DFT results

## bare cubic TaN(100), distorted, surface Ta atom (bonded to H and 5 N; 0.5 Å below the adsorbate-free surface's top heavy atom) beside reacted HI (split into I (on Ta) and H (on Ta)), coverage 0.65 per nm²
PBEsol ΔSCF on r2SCAN+rVV10 geometries results
remark: its lab check passed, but had no case like this; the thin slab distorts; the surface is metastable, as it has a lower form; the slab is probably too thin, so it may be 0.4 eV off; other products may be lower
Ta 4f7/2 relative binding energy (substrate line set to zero): -0.31 eV

## Si substitution for Al at the coincidence-lattice interface between RuAl(110) and O-terminated α-quartz SiO2(0001), Γ = 1/1.26 atoms/nm², 10:6 interface supercell, twisted by 0°, SiO2 lattice strained 1.1% and -1%
DFT (PBEsol) results
remark: the same calculation in r2SCAN missed its lab check; an idealized interface, with no sites tried inside the SiO2; the partner has distorted; the interface was relaxed in a higher electronic state; the conductor would break within itself first; the fracture surfaces are metastable; the bare oxygen-rich face may have a lower form
effect of solute on work of separation, per solute atom, Rice-Wang (positive = cohesion-enhancing, negative = embrittling), RuAl-side fracture surface carrying the solute: 0.06 eV

## aminobenzene on an otherwise adsorbate-free Ru(10-10) facet, non-dissociative adsorption, θ = 1.09 nm⁻²
vdW-DF2 results
remark: the same calculation in r2SCAN+rVV10 missed its lab check
E_ads (negative for stable adsorption): -1.33 eV

## amorphous indium gallium zinc oxide with an atomic ratio of In:Ga:Zn = 1:3:2, In atom (bonded to 6 O at 2.13 to 2.25 Å), sample 6, generated by quenching, no defect introduced
HSE06 on r2SCAN geometries results
remark: such values missed their lab check, which had only other elements; a learned potential made the glass
¹¹⁵In nuclear quadrupole coupling constant (C_Q): 158 MHz

## a-InGaZnO4 (low density, 5.24 g/cc), metal atom (of those within 4 Å) whose 1s level changes most at interstitial H (charge +1)
r2SCAN ΔSCF results
remark: not checked against measurements; a learned potential made the glass; most sites include a lasting rearrangement of the glass
1σ spread of the In 3d core-level binding-energy shift over 7 sites where that atom is In: 0.24 eV

## vacuum-separated ZrO2 (-111) slab containing 6 cation layers and constructed from the monoclinic structure (space group P21/c), each face with 2 H2O taken up, 2 Gd-for-Zr substitution plus 1 O vacancy per 44 Å² cell, dopants at the surface
r2SCAN+rVV10 results
remark: not checked against measurements
dopant solution energy (bixbyite Gd2O3 consumed, monoclinic ZrO2 formed): -0.236 eV per Gd

## wurtzite AlN [P63mc], Si on Al's site next to Zr on Al's site, charge 0, spin 1, about C1 symmetry, nucleus: Si with 4 N at 1.71 to 1.79 Å, part of the defect, 3.2 Å from the atom with the most spin
DD-PBE0 on HSE06 geometries results
remark: the isotropic part lacks core polarization
²⁹Si a_iso: -22.9 MHz
²⁹Si dipolar hyperfine coupling T (A∥ = a_iso + 2T): 0.83 MHz

## amorphous indium gallium zinc oxide with an atomic ratio of In:Ga:Zn = 2:3:1, O atom (neighbours Ga at 1.88 Å (which has 5 O), Zn at 1.97 Å (4 O), Zn at 2.01 Å (4 O), Ga at 2.06 Å (5 O)), sample 5, generated by quenching, no defect introduced
r2SCAN ΔSCF results
remark: not checked against measurements; a learned potential made the glass
XPS chemical shift ΔEb of the O 1s level relative to its mean in the defect-free film: 0.27 eV

## single quintuple layer of Ga2SSe2 in the α-In2Se3 type with S-Ga-Se-Ga-Se atomic sheets from the bottom, also polar but AbBaC-stacked, fixed at the polar form's lattice parameter, the polar form having its fourfold metal underneath
DFT (PBEsol) results
remark: not checked against measurements
energy relative to the polar phase: 4.71 meV per 5-atom cell

## amorphous SiO2 with one OH group to six Si (modelled as Si36O75H6), reaction Si-OH + HBr → Si-Br + H2O of one molecule with one Si-OH bond, at one 1.61 Å bond picked as typical, with the attacked Si bonded to 4 O, and the leaving O to 1 H and 1 Si at an angle of 125° to the bond
r2SCAN+rVV10 results
remark: the glass is a bond-switching model; rough, as the saddle's unstable mode wasn't resolved; a higher saddle may lie on the way
ZPE correction to the TS energy (relative to the gas-phase molecule and the empty glass): 0.14 eV

## gas-phase dissociative ionization e⁻ + Ti(OMe)4(OMe2) → Ti(OMe)4 + Me2O⁺ + 2 e⁻
r2SCAN-D4//ωB97X-D3(BJ) results
remark: not checked against measurements
thermodynamic threshold energy at 0 K: 9.84 eV

## hydroxylated β-Ga2O3(010) surface with 5.8 terminal and 5.8 bridging OH groups per nm², C atom (in CH4GaO; bonded to 3 H and Ga) of the adsorbed product of the step O-GaMe2* + H2O → O-GaMe(OH)* + CH4 (earlier: GaMe3 binds at O-H and loses Me as CH4), θ = 0.73 nm⁻²
HSE06 ΔSCF on r2SCAN+rVV10 geometries results
remark: its lab check passed, but had no case like this; the product may have lower forms
C 1s BE (vs. E_vac of the adsorbate-free surface, one-point calibration to experiment): 289.50 eV

## zinc-blende cadmium telluride, Cu(Cd) center, ground-state structure at each charge state q
hybrid DFT (HSE06) results
remark: not checked against measurements
E(0/-1) - E_VBM: 0.22 eV
pressure coefficient of the energy separation from the VBM up to the (0/-1) level: -9 meV/GPa
shift per unit pressure of the (0/-1) trap depth measured from the conduction band edge, EC − ET: 95 meV/GPa
measured: CdTe (F-43m): defect level above the valence band = 0.15 eV (for Cu, acceptor, photoluminescence)

## *CHNC(CH3)NCH → *CHNC(CH3)NC + *H on the Al/Ru-terminated RuAl(110) facet
rev-vdW-DF2 results
remark: not checked against measurements
reaction energy E_rxn, non-interacting separate adsorbates: -0.58 eV

## an O vacancy in amorphous In-Ga oxide (In:Ga = 3:1), Fermi level at the conduction band minimum, against ½O2
DFT (r2SCAN) results
remark: a learned potential made the glass; not checked against measurements
σ over samples of min E_f + Em (long-range), charge +2: 0.17 eV

## low-cristobalite SiO2(101) carrying 4.9 single (Q³) SiOH groups per 100 Å², reaction O-AlMe(OiPr)* + H2 → O-AlH(OiPr)* + CH4 (co-reactant's ligand exchange; following O-H* + AlMe2(OiPr) → O-AlMe(OiPr)* + CH4; the grafted Al is bonded to one O and one OH of the surface), simulation cell of area 1.63 nm²
r2SCAN+rVV10 results
top of the slab's occupied states referenced to vacuum after the step once any gaseous product has left: -6.96 eV
vacuum-aligned lowest empty level of the slab after reaction and purge of any gaseous product: -1.53 eV
change in slab dipole per cell along the outward normal from before to after the step, once any volatile product has left: -0.08 e Å

## amorphous GeO2, reaction Ge-O + HCl → Ge-Cl + H-O of one molecule with one Ge-O bond, at one 1.75 Å bond picked for a low transition state, with the attacked Ge bonded to 4 O, and the leaving O to 2 Ge at an angle of 128° to the bond
rev-vdW-DF2 on r2SCAN+rVV10 geometries results
remark: not checked against measurements; a learned potential made the glass
energy of the pre-reaction complex relative to the gas-phase molecule and the bare glass: -0.43 eV

## oxygen vacancy with incorporated fluorine near the interface between amorphous Al2O3 and the amorphous SiO2 beneath it, 2.1 Å from interface 1 on the amorphous Al2O3 side
TASK results
remark: one site in one model; a metastable level in HSE06; the same calculation in HSE06 missed its lab check
(+1/0) charge transition level above the VBM of amorphous Al2O3: 4.71 eV

## clean Mo(110) surface, Cl atom (bonded to Al, and to Mo of the surface) of intact adsorbed AlMeCl2, θ = 0.89 nm⁻²
r2SCAN+rVV10 results
remark: at best metastable, as a reacted form is lower
d_Cl-Al: 2.30 angstrom
adsorbate–surface Cl–Mo bond length: 2.54 angstrom
height along the surface normal, measured from the adsorbate-free slab's topmost heavy atom: 2.6 angstrom

## monoclinic HfO2 [P21/c], C on O's site next to Sn on Hf's site, in its lowest form at each charge
DD-r2SCAN results
remark: not checked against measurements
relaxation volume at charge +4, Fermi level at the top of the valence band: 10.8 Å^3
defect relaxation volume in charge state +4 at EF = E_CBM: 15.8 Å^3
∂E^f/∂ε_biax, (001) plane, tensile ε > 0, q = +4, EF = VBM: -103 meV/%
formation energy strain slope, uniaxial tension ∥ [100], q = +4, EF − E_VBM = 0: 95 meV/%

## amorphous In-Ga oxide (In:Ga = 1:5), O atom (neighbours Ga at 1.84 Å (which has 4 O), Ga at 1.85 Å (5 O), Ga at 1.95 Å (5 O)), defect-free, quenched sample 2, 1 eV broadening, energy scale calibrated to ZnO's measured peak
r2SCAN with a full core hole results
remark: such values missed their lab check; a learned potential made the glass
E_onset (O K-edge, σ = 0.25 Mb): 532.98 eV
spectral centroid Ec of the oxygen K-edge absorption in the range 528 to 548 eV: 538.99 eV
photon energy of the 1st of 3 absorption maxima at the oxygen K edge: 534.8 eV
photon energy of O K-edge absorption peak 2 of 3: 537.4 eV
oxygen K-edge NEXAFS peak position (3rd peak out of 3): 542.0 eV

## one additional Ge atom in an sp²-bonded amorphous BN network, total cell charge +2, mean over cells of the lowest-energy site
DFT (r2SCAN) results
remark: the glass is a bond-switching model
q_Bader(Ge): 1.33 e
net spin moment: 0.0 μ_B

## amorphous indium gallium zinc oxide with an atomic ratio of In:Ga:Zn = 1:4:1, O atom (neighbours Ga at 1.83 Å (which has 4 O), Ga at 1.96 Å (4 O), Zn at 1.98 Å (4 O); 2.56 Å from the defect) at an O vacancy holding one H (charge +1; as H on metal; the missing O was bonded to 2 Ga and 1 Zn; nearest metals Zn at 1.6 Å, Ga at 1.7 Å, Ga at 3.1 Å, Ga at 3.1 Å and Ga at 3.3 Å)
LAK on r2SCAN geometries results
remark: such values missed their lab check; a learned potential made the glass
¹⁷O quadrupole coupling constant (C_Q): 4.77 MHz
electric field gradient asymmetry parameter: 0.20

## (001)-oriented anatase TiO2 after surface hydroxylation (4.7 × 10¹⁴ terminal OH groups/cm²), surface O atom (bonded to 2 Ti, and to Mo of the adsorbate; 1.1 Å below the adsorbate-free surface's top heavy atom) beside the adsorbed product of the step O-H* + MoO2Cl2 → O-MoO2Cl* + HCl, θ = 0.78 nm⁻²
r2SCAN+rVV10 results
remark: the real surface's full reconstruction is left out; the product may have lower forms
d_min(O–Ti): 2.12 angstrom
maximum O–Ti bond length: 2.35 angstrom
oxygen–molybdenum bond distance to the adsorbate: 1.85 angstrom

## amorphous ternary oxide containing indium and zinc in a mole ratio of 2 to 1, Zn atom (bonded to 4 O at 1.94 to 2.07 Å), sample 3, generated by quenching, no defect introduced
HSE06 on r2SCAN geometries results
remark: such values missed their lab check; a learned potential made the glass
⁶⁷Zn quadrupolar coupling constant C_Q: 9.7 MHz

## Si3N4 on the polar faces of GaN, N atom (bonded to 3 Ga at 1.91 to 1.92 Å; 0.0 Å from the defect's centre; 1.0 Å into the GaN from the interface at the N face (000-1) of GaN) at an N dangling bond (backed by three Ga) (charge 0; spin moment 1 μB; 1.0 Å into the GaN from the interface at the N face (000-1) of GaN) in a stack
hybrid DFT (HSE06) results
remark: one small model of the interface
ground-state intrinsic atomic orbital (IAO) charge on the nitrogen atom: -0.60 e

## clean InN(000-1)-(2×2) with In adatoms, reaction CH4(g) → CH3* + H* (dissociative adsorption; CH3 goes to the In adatom and H to the N rest atom) at an adatom and the nearest rest atom (bare In and bare N), surface supercell of 1.30 nm²
HSE06-D3(BJ)//r2SCAN+rVV10 results
remark: not checked against measurements
energy of adsorption before reaction, with negative values for bound states: -0.26 eV
reaction energy ΔE, separated reactants → product: -2.55 eV

## N6 Ta5 [No. 193], diffusion of interstitial hydrogen, without tunneling correction, parallel to [001] (fastest direction), H2 pressure of 1 bar, dilute-solution approximation, ignoring compound precipitation
r2SCAN + harmonic transition-state theory results
remark: not checked against measurements; the real crystal is probably full of vacancies, unlike this ideal one
log₁₀ of the permeability Φ (atoms m⁻¹ s⁻¹) at 100 °C: -13.5
log₁₀ of the permeability Φ (atoms m⁻¹ s⁻¹) at 400 °C: 1.1
log₁₀ of the permeability Φ (atoms m⁻¹ s⁻¹) at 800 °C: 7.9

## polar orthorhombic (Pca21) ZrO2 with Y on 3.12% of the cation sites and Cl on 1.56% of the anion sites, no applied stress, Zr31YO63Cl quasirandom supercell (one configuration), homogeneous reversal via polar-spacer layer interchange
DFT (r2SCAN) results
remark: not checked against measurements; another path to the same state is lower
polarisation switching barrier: 68.8 meV per formula unit

## amorphous indium gallium zinc oxide with an atomic ratio of In:Ga:Zn = 2:1:2, Ga atom (bonded to 5 O; 3.69 Å from the defect) at interstitial H (charge +1; as a hydroxyl; nearest metals Ga at 2.4 Å, Zn at 2.4 Å, Ga at 2.9 Å, Zn at 3.0 Å and In at 3.3 Å)
LAK on r2SCAN geometries results
remark: such values missed their lab check; a learned potential made the glass
⁷¹Ga QCC (C_Q): -19.3 MHz

## hydroxylated MgO(111), with 13.1 bridging OH per nm², after adsorbing 4.4 HCl per nm², removal of one surface atom as H2O(g), 0.92 nm² cell
r2SCAN+rVV10 results
remark: not checked against measurements; a rebuilt layer, which a real surface needn't reach; an upper bound
ΔE_removal at the most favorable site found, with any ligands drawn from the surface: 0.92 eV

## bare Pd(111) surface, ordered monolayer of the carboxylic acid C9H18O2 (R-COOH → RCOO* + ½ H2, R = octyl), areal density 3.81 nm⁻², 1-molecule supercell
rev-vdW-DF2 results
remark: r2SCAN+rVV10's magnetism here may be an artefact
number of gauche torsions along the tails, Ng: 0 per cell
average number of bonds between adsorbate and surface, Nb: 2 per molecule
average O–Pd bond length (molecule–surface): 2.09 angstrom